Computed values

## α-cristobalite SiO2(101) with OSiMe3 and OH coverages of 2.4 and 2.4 nm⁻², Cl atom (bonded to C of the surface; accepting an H bond from O) of reacted ClF3 (split into CH3Cl (with CH3 from the slab, with no bond to the surface), CH3F (with CH3 from the slab, with no bond to the surface) and 2 × F (on Si)), coverage 0.61 per nm²
HSE06 ΔSCF on r2SCAN+rVV10 geometries results
remark: not checked against measurements; one of several forms of this termination; other products may be lower
core-level Cl 2p3/2 binding-energy shift (relative to Cl bonded to 3 F in gaseous ClF3): -8.28 eV

## Al(CH3CH(CH2)CH3)2* + RhCl3* → Al(CH3CH(CH2)CH3)2Cl* + RhCl2* on the Al/Rh-terminated RhAl(110) surface
r2SCAN+rVV10//rev-vdW-DF2 results
remark: the same calculation in rev-vdW-DF2 missed its lab check
activation barrier from the separately adsorbed reactants: 0.88 eV

## wurtzite AlN (P63mc), Si on N's site, charge +2, spin 3/2, about C3v symmetry, nucleus: Al with 4 N at 1.85 to 1.94 Å and 1 Al at 2.61 Å, 4.6 Å from the atom with the most spin, mean of 3 alike
PBEsol on HSE06 geometries results
net spin on the atom (in its Voronoi cell): 0.011 electrons

## Ti segregant at the N-terminated Cu(111)/TiN(111) coincidence interface, substituting on the most compressed Cu site, one solute atom per 0.66 nm², matched at 4:3 surface cells, rotated by 30°, TiN strained by -2.4% and -2.4%
r2SCAN results
remark: not checked against measurements; an idealized interface, with no sites tried inside the TiN; the two sides sheared, so it depends on the coverage
segregation energy from a substitutional site in bulk Cu (negative if bound): -0.11 eV

## saddle point for the gas-phase SiCl(CH3)3 + Si2H6 → SiH(CH3)3 + SiH3SiH2Cl ligand-exchange reaction, singlet path
ωB97X-D3(BJ) results
Si-Cl distance (breaking bond): 2.67 Å
Si-Cl Mayer bond order (breaking bond): 0.36
Si-H distance (breaking bond): 1.57 Å
Si-H Mayer bond order (breaking bond): 0.53
Si-H distance (forming bond): 1.65 Å
Si-H Mayer bond order (forming bond): 0.41

## gas-phase oxidative-addition pathway from Co(CO)3 + HI to CoHI(CO)3
PBE0-D3(BJ)//ωB97X-D3(BJ) results
remark: the same calculation in ωB97M-V missed its lab check on activation energies
activation enthalpy at 298 K (from separated reactants, doublet path): -27.0 kJ/mol

## amorphous InGaZnO4 (cooled at 270 K/ps), O atom (neighbours Ga at 1.88 Å (which has 4 O), Zn at 1.99 Å (4 O), Zn at 2.00 Å (4 O), In at 2.48 Å (5 O); 2.78 Å from the defect) at an O vacancy (charge +1; the missing O was bonded to 2 In and 2 Zn; nearest metals Zn at 1.8 Å, In at 2.0 Å, Zn at 2.1 Å, In at 2.4 Å and Ga at 3.4 Å)
HSE06 on r2SCAN geometries results
remark: a learned potential made the glass; it may ionize in a larger cell; this form is never the stable one in HSE06
net s spin on the atom (in its PAW sphere): 0.010 electrons
net p spin on the atom (in its PAW sphere): 0.031 electrons

## hydroxylated monoclinic HfO2(-111) surface (2.3 terminal OH/nm², 2.3 bridging OH/nm²), C atom (bonded to H and 2 C; one of 2 alike) of intact adsorbed pyrrole, coverage 0.76 per nm²
HSE06 ΔSCF on r2SCAN+rVV10 geometries results
remark: not checked against measurements
core-level C 1s binding-energy shift (relative to C bonded to H and 2 C in gaseous pyrrole): -0.53 eV

## the reaction SiHCl3* → SiCl3* + H* on Si-terminated C49-TiSi2(021) (axes a < c < b)
RPBE//rev-vdW-DF2 results
remark: not checked against measurements
reaction energy (each species adsorbed separately): -0.47 eV

## MoHCp adsorbed on Mo(111)
optB88-vdW//rev-vdW-DF2 results
remark: the same calculation in rev-vdW-DF2 missed its lab check
formation energy (against Mo(s), CH4(g) and H2(g)): 2.95 eV

## lutetium-doped GaN, rocksalt phase, doping level 16.7% of cation sites, stress-free, one quasi-random Ga40Lu8N48 cell
PBEsol results
remark: the same calculation in HSE06 missed its lab check
calculated band gap (counting any defect levels): 0.9 eV

## the reaction AlH(CH3)2F* → AlH(CH3)2* + F* on Al-terminated γ-TiAl(110)
r2SCAN+rVV10//rev-vdW-DF2 results
remark: this method puts whole depositions too far uphill; the slab's lower magnetic state isn't used
reaction energy (each species adsorbed separately): 0.23 eV

## gaseous GaMe2(NEtMe)⁺, doublet, cation of: (ethylmethylamido)dimethylgallium
ωB97X-D3(BJ) results
zero-point energy: 4.937 eV

## gaseous MoClI, name: chloroiodomolybdenum
binary-encounter-Bethe (BEB) theory on Hartree-Fock orbitals with an ωB97M-V threshold results
remark: not checked against measurements; Hartree-Fock's electronic state may differ from DFT's
total electron-impact ionization cross section at 70 eV: 13.1 Å²
total electron-impact ionization cross section at 100 eV: 12.3 Å²
total electron-impact ionization cross section at 200 eV: 9.34 Å²
total electron-impact ionization cross section at 500 eV: 5.32 Å²
total electron-impact ionization cross section at 1000 eV: 3.18 Å²

## polar o-ZrO2 co-doped on the cation sublattice with Sc (12.5%) and Nb (12.5%), stress-free, one quasi-random Zr24Sc4Nb4O64 cell
r2SCAN+rVV10 results
effective coordination number of Sc: 6.6
mean bond length of Sc: 2.155 Å
effective coordination number of Zr: 6.7
mean bond length of Zr: 2.141 Å
effective coordination number of Nb: 6.4
mean bond length of Nb: 2.038 Å

## the reaction RuH(PF2)2(PF3)2* → RuH(PF2)(PF3)2* + PF2* on Ru(0001)
r2SCAN+rVV10//rev-vdW-DF2 results
remark: this method puts whole depositions too far uphill; a bond is so stretched that an adsorbate may be little more than its pieces
reaction energy (each species adsorbed separately): -0.06 eV